DFT results

Crystal  Space group  System  Functional  Remark  Result
AgMnSnS4 (silver manganese tin sulfide)  #74  at T = 300 K  r2SCAN  -  lattice thermal conductivity within one 100 nm grain (a) 1.5 W/(m K); lattice thermal conductivity within one 100 nm grain (b) 1.8 W/(m K); lattice thermal conductivity within one 100 nm grain (c) 1.2 W/(m K)
AlGeP  #156  at T = 600 K  r2SCAN  -  frequency below which heat is carried (50%) 75 cm-1; frequency below which heat is carried (90%) 180 cm-1
MgGaAlTe4 (magnesium gallium aluminum telluride)  #82  electrons in the conduction band  HSE06 + SOC  -  highest power factor over relaxation time (with a coefficient of at least 100 microvolt per K, 300 K) 2.3 ×10¹⁰ W/(m K² s); highest power factor over relaxation time (with a coefficient of at least 100 microvolt per K, 600 K) 8.2 ×10¹⁰ W/(m K² s); highest power factor over relaxation time (with a coefficient of at least 100 microvolt per K, 900 K) 26 ×10¹⁰ W/(m K² s)
SbAsSe3  #11  p-type conduction  r²SCAN + SOC  The undoped crystal's own electrons and holes change the coefficient by 10 μV/K or more up to 10¹⁹ per cm³ at 600 K and up to 10²⁰ at 900 K, and the second set's often at heavier doping and lower temperature too. Those values, of which some even have their sign reversed, hang on the gap, and on giving electrons and holes the same relaxation time. r2SCAN usually makes a gap too narrow. HSE06 gives these bands a gap of 0.54 eV  Seebeck coefficient at 900 K (doping 1e+18 per cm³) -41 μV/K; Seebeck coefficient at 900 K (doping 1e+19 per cm³) 12 μV/K; Seebeck coefficient at 900 K (doping 1e+20 per cm³) 246 μV/K; Seebeck coefficient at 900 K (doping 1e+21 per cm³) 130 μV/K
MgAs4 (magnesium arsenide)  #92  at T = 300 K  r2SCAN  -  cubic forces at classical thermal displacements percent of harmonic 16; four phonon percent of heat carrying phonons scattering 7; tunnelling percent of conductivity 5
Ca2AgBiS4 (calcium silver bismuth sulfide)  #42  -  r2SCAN  -  powder d 79.6 pm/V; largest d with pump and harmonic polarised alike 138 pm/V; Miller ratio 0.148 pm/V
Zr3SnO8 (zirconium tin oxide)  #121  -  r2SCAN  -  strongest infrared line 521 cm-1; strongest infrared line's intensity 3503 km/mol; total infrared intensity 13489 km/mol; highest polar longitudinal frequency 746 cm-1
Ga3Ag3SiSe8  #81  p-type conduction  HSE06 + SOC  -  Seebeck coefficient at 900 K (doping 1e+18 per cm³) 720 μV/K; Seebeck coefficient at 900 K (doping 1e+19 per cm³) 522 μV/K; Seebeck coefficient at 900 K (doping 1e+20 per cm³) 324 μV/K; Seebeck coefficient at 900 K (doping 1e+21 per cm³) 132 μV/K
Sc3SiSe2  #15  -  r2SCAN  -  vibrational free energy (50 K) 36 meV/atom; vibrational free energy (100 K) 34 meV/atom; vibrational free energy (200 K) 18 meV/atom; vibrational free energy (298 K) -7 meV/atom; vibrational free energy (600 K) -128 meV/atom; vibrational free energy (1000 K) -347 meV/atom
Sr7Os4O19 (strontium osmium oxide)  #12  -  r2SCAN  -  rms displacement along one axis at 298 K (Sr) 0.091 Å; rms displacement along one axis at 298 K (Os) 0.061 Å; rms displacement along one axis at 298 K (O) 0.102 Å
MgBeSi2P4  I-4  -  r2SCAN  -  isochoric specific heat at 298 K 0.744 J/(g K)
BaS3O9  #4  -  r2SCAN  -  strongest Raman line 153 cm-1; strongest Raman line percent of area 17; strongest Raman line efficiency 81 ×10⁻⁹ per cm per sr; total Raman efficiency 490 ×10⁻⁹ per cm per sr; mean electronic permittivity 2.44
niobium dioxide (NbO2)  #12  p-type conduction  HSE06 + SOC  -  Seebeck coefficient at 300 K (doping 1e+18 per cm³) 576 μV/K; Seebeck coefficient at 300 K (doping 1e+19 per cm³) 450 μV/K; Seebeck coefficient at 300 K (doping 1e+20 per cm³) 257 μV/K; Seebeck coefficient at 300 K (doping 1e+21 per cm³) 99 μV/K
LiPr2C2N4F3  #15  -  r2SCAN  -  percent change of axes for 1 percent of volume (a) 0.27; percent change of axes for 1 percent of volume (b) 0.45; percent change of axes for 1 percent of volume (c) 0.43
PbK2P4O12  #82  p-type conduction  r²SCAN + SOC  -  highest power factor over relaxation time (300 K) 4.8 ×10¹⁰ W/(m K² s); highest power factor over relaxation time (600 K) 11 ×10¹⁰ W/(m K² s); highest power factor over relaxation time (900 K) 13 ×10¹⁰ W/(m K² s)
BeGeSb2  #122  -  HSE06 + SOC  -  undoped conductivity over relaxation time (a, 300 K) 0.0013 ×10¹⁸ per Ω m s; undoped conductivity over relaxation time (a, 600 K) 0.13 ×10¹⁸ per Ω m s; undoped conductivity over relaxation time (a, 900 K) 0.76 ×10¹⁸ per Ω m s; undoped conductivity over relaxation time (c, 300 K) 0.00091 ×10¹⁸ per Ω m s; undoped conductivity over relaxation time (c, 600 K) 0.090 ×10¹⁸ per Ω m s; undoped conductivity over relaxation time (c, 900 K) 0.55 ×10¹⁸ per Ω m s
YCu3S3 (yttrium copper sulfide)  #162  -  r2SCAN  -  highest polar longitudinal frequency 315 cm-1
Sc6TeO12  R-3  -  r2SCAN  -  strongest infrared line 370 cm-1; strongest infrared line's intensity 3438 km/mol; total infrared intensity 19441 km/mol; highest polar longitudinal frequency 767 cm-1
ScCuOSe  #129  p-type conduction  r²SCAN + SOC  -  highest power factor over relaxation time (300 K) 23 ×10¹⁰ W/(m K² s); highest power factor over relaxation time (600 K) 49 ×10¹⁰ W/(m K² s); highest power factor over relaxation time (900 K) 67 ×10¹⁰ W/(m K² s)
Ga2ZnSe3S  #1  -  r2SCAN  signs depend on the cell's orientation  electrons' part of the Pockels coefficient (r41) 2.85 pm/V; electrons' part of the Pockels coefficient (r52) 2.85 pm/V; electrons' part of the Pockels coefficient (r63) 2.92 pm/V; electrons' part of the Pockels coefficient (r51) -0.22 pm/V; electrons' part of the Pockels coefficient (r43) 0.25 pm/V; electrons' part of the Pockels coefficient (r23) 0.27 pm/V
spinel zinc gallate  #227  -  r2SCAN  -  rms displacement along one axis at 0 K (Zn) 0.039 Å; rms displacement along one axis at 0 K (Ga) 0.035 Å; rms displacement along one axis at 0 K (O) 0.050 Å
10H-silicon carbide  #156  at T = 600 K  r2SCAN  -  lattice thermal conductivity 130 W/(m K); isotopically pure lattice thermal conductivity 130 W/(m K); lattice thermal conductivity in 100 nm grains 58 W/(m K); lattice thermal diffusivity 38 mm²/s; isochoric heat capacity 3.33 MJ/(m³ K); heat capacity weighted anharmonic linewidth percent of frequency 0.37
ZnNiPtO4 (zinc nickel platinum oxide)  #74  at T = 300 K  r²SCAN+U  -  lattice thermal conductivity 36 W/(m K); isotopically pure lattice thermal conductivity 37 W/(m K); lattice thermal conductivity in 100 nm grains 13 W/(m K); lattice thermal diffusivity 13 mm²/s; isochoric heat capacity 2.85 MJ/(m³ K); heat capacity weighted anharmonic linewidth percent of frequency 0.78
intermetallic V4Al23  #194  -  r2SCAN  -  mean on site force constant (V) 223 N/m; mean on site force constant (Al) 109 N/m
WMoS4  Amm2  -  HSE06 + SOC  -  undoped carriers of each sign (900 K) 1.1e+16 per cm³
ZrHfSeS5  #6  electrons in the conduction band  r²SCAN + SOC  The undoped crystal's own electrons and holes change the coefficient by 10 μV/K or more up to 10¹⁸ per cm³ at 900 K, and the second set's often at heavier doping and lower temperature too. Those values hang on the gap, and on giving electrons and holes the same relaxation time. r2SCAN usually makes a gap too narrow. HSE06 gives these bands a gap of 1.76 eV  Seebeck coefficient at 900 K (doping 1e+18 per cm³) -696 μV/K; Seebeck coefficient at 900 K (doping 1e+19 per cm³) -508 μV/K; Seebeck coefficient at 900 K (doping 1e+20 per cm³) -311 μV/K; Seebeck coefficient at 900 K (doping 1e+21 per cm³) -126 μV/K
La3GaO6 (lanthanum gallium oxide)  #36  -  r2SCAN  -  energy above hull 0.0 meV/atom; cohesive energy 6.51 eV/atom; density 6.12 g/cm³
intermetallic CaPd3In2  #194  -  r2SCAN  -  rms displacement along one axis at 0 K (Ca) 0.052 Å; rms displacement along one axis at 0 K (Pd) 0.041 Å; rms displacement along one axis at 0 K (In) 0.039 Å
intermetallic ErZn2  #74  -  r2SCAN  -  phonon-limited resistivity at 300 K 28.0 μΩ cm
VNaO2F2  #4  -  r2SCAN  -  strongest infrared line 583 cm-1; strongest infrared line's intensity 1866 km/mol; total infrared intensity 4851 km/mol; highest polar longitudinal frequency 1095 cm-1
Zn5Te4Se  P3m1  holes  r²SCAN + SOC  The undoped crystal's own electrons and holes change the coefficient by 10 μV/K or more up to 10¹⁸ per cm³ at 900 K, and the second set's often at heavier doping and lower temperature too. Those values hang on the gap, and on giving electrons and holes the same relaxation time. r2SCAN usually makes a gap too narrow. HSE06 gives these bands a gap of 1.22 eV  Seebeck coefficient at 600 K (doping 1e+18 per cm³) 439 μV/K; Seebeck coefficient at 600 K (doping 1e+19 per cm³) 250 μV/K; Seebeck coefficient at 600 K (doping 1e+20 per cm³) 122 μV/K
manganese(III) phosphate (MnPO4)  #15  -  r²SCAN+U  -  mean on site force constant (Mn) 323 N/m; mean on site force constant (P) 961 N/m; mean on site force constant (O) 347 N/m